Calculated properties

We ran r2SCAN+rVV10 on K3YAc2Se6 (space group C2/m) and found that its average Bader charge of K is 0.80 e, its average Bader charge of Y is 1.99 e, its average Bader charge of Ac is 1.99 e and its average Bader charge of Se is -1.40 e.

When Tl2LaNpSe4 (space group P2/m) is calculated with r2SCAN+rVV10, the electron effective mass m* is 1.00 m0.

When Cs4AgBr2Cl (space group P2/m) is calculated with r2SCAN+rVV10, the volume per atom is 46.6 Å³/atom.

We ran r2SCAN+rVV10 on HgC4N2H4Br2 (space group Imma) and found that its volume per atom is 14.0 Å³/atom.

We ran DFT (r2SCAN) on Mg2InGa6 (space group Immm) and found that its unscreened Drude plasma energy is 5.71 eV, its lowest unscreened intraband plasma energy over electric-field directions is 4.89 eV, its lowest plasmon energy is 13.22 eV, its plasmonic figure of merit −ε′/ε″ at 633 nm is 0.31, its solar energy absorption of an opaque layer is 28 % and its luminous transmittance of a 10 nm thick film is 10 %.

We ran r2SCAN shifted to the HSE06 gap on Na3LiRuO5 (space group P-1) and found that its theoretical absorption onset relative to the band gap is 0.00 eV, its threshold energy for direct absorption of 10 per micrometer is 1.58 eV, its optical absorption coefficient for vertical transitions at a wavelength of 589 nm is 0.00 per μm and its limiting efficiency of a 0.5-micrometre-thick solar cell based on the direct absorption spectrum is 25.6 %.

When RbTiTe2 (space group C2/c) is calculated with r2SCAN+rVV10, the absolute local spin moment on Ti including SOC is 0.89 Bohr magnetons.

We ran DFT (r2SCAN) on Fe5Al3B2 (space group P4/mbm) and found that its G-modulus is 56.3 GPa, its elastic modulus is 150 GPa, its Poisson ratio (ν) is 0.34, its calculated density is 5.90 g/cm³, its bulk modulus is 153 GPa and its universal anisotropic index is 5.6.